Simulation summary

formula & case & theory & remark & result \\
\hline
clean Ni(111) & removal of one surface atom as Ni(g), 0.62 nm² cell & rev-vdW-DF2//r2SCAN+rVV10 & not checked against measurements; an upper bound & energy required for removal at the least strongly held site found, any ligands being taken from the surface 5.96 eV \\
gaseous SiHCl3⁺ & doublet, cation of: trichlorosilane (TCS) & ωB97X-D3(BJ) & - & zero-point energy correction 0.375 eV; lowest harmonic vibrational frequency 150 cm^-1; maximum harmonic wavenumber ν̃_max 2390 cm^-1 \\
Zr_ad on Si/Zr-terminated ZrSi(111) (CrB prototype) & ideal cut, lowest-energy termination & RPBE + transition-state theory with r2SCAN vibrations & the same calculation in r2SCAN missed its lab check on pure metals' adatoms; uses lower magnetic states in which it wasn't relaxed; the path runs obliquely to this direction & lg D$_{defect}$ (D in cm²/s, 300 °C, ⊥ [1$\bar{1}$0]) -8.6; log10 [δ_sD_s (cm³/s)] across [1$\bar{1}$0], 100 °C, stoichiometric compound -54.8; log10 [δ_sD_s (cm³/s)] across [1$\bar{1}$0], 300 °C, stoichiometric compound -38.7; log10 [δ_sD_s (cm³/s)] across [1$\bar{1}$0], 400 °C, stoichiometric compound -34.2 \\
hcp Ru(0001) / 7.1 C atoms per nm² / fcc Rh(111) junction & listed from the bottom up, strained by up to 0.3%, close-packed rows parallel & DFT-PBEsol & the same calculation in r2SCAN missed its lab check; an idealized interface; a lower structure may exist & work of separation W$_{sep}$ at the weakest plane 4.22 J m-2 \\